DFT results

Within r2SCAN meta-GGA, the (100) surface of Li2TlAsS4 (I-42m) (16.5 Å film) is found to have an ionization energy of 6.18 eV.
Within TASK, a sheet of CdAt2 (R-3m) (2 layers) is found to have an ionization energy of 6.13 eV.
A nanosheet of SrCaI4 (P2/m) (number of layers: 2) was studied in HSE06+D3, where its ionization energy equals 7.41 eV.
Within TASK, the (100) surface of MgHgS2 (Pna21) (14.2 Å film) is found to have an ionization energy of 6.27 eV.
A nanosheet of Sn3Ge2S5Se5 (Cm) (thickness 1 layer) was studied in PBEsol+D3(BJ) (remark: doubtful), where its ionization energy equals 5.75 eV.
A (001) slab of Rb2TlBr3 (Immm) (21.5 Å thick layer) was studied in TASK, where its ionization energy equals 5.23 eV.
Within DFT-LDA, a (110) slab of Rb2RhCo2S4 (Fmmm) (4.9 Å thick layer) is found to have an ionization energy of 2.69 eV.
A (010) slab of Rb2AgNbS4 (Fddd) (10.1 Å thick layer) was studied in HSE06 hybrid DFT, where its ionization energy equals 5.46 eV.
A (11-20) slab of InAlAsSb (P3m1) (4.3 Å thick layer) was studied in HSE06 hybrid DFT, where its ionization energy equals 5.72 eV.
Within PBEsol+D3, a sheet of AsSe2 (C2/m) (1 layer) is found to have an ionization energy of 4.97 eV.
A (010) slab of HgIn2PbCl4 (C2/m) (4.3 Å thick layer) was studied in HSE06 hybrid DFT, where its ionization energy equals 6.14 eV.
Within HSE06 hybrid DFT, a (0001) slab of MgCoO3 (R-3) (9.0 Å thick layer) is found to have an ionization energy of 9.12 eV.
A nanosheet of Hf2SnS6 (P-31m) (thickness 1 layer) was studied in HSE06+D3, where its ionization energy equals 7.26 eV.
Within DFT-LDA, a (100) slab of HgZn2Te3 (I-4m2) (8.8 Å thick layer) is found to have an ionization energy of 5.24 eV.
The (100) surface of CdHg2S3 (Imm2) (8.3 Å film) was studied in WC, where its ionization energy equals 5.71 eV.
A (110) slab of KSrRhH6 (F-43m) (8.1 Å thick layer) was studied in DFT (PBEsol), where its ionization energy equals 4.98 eV.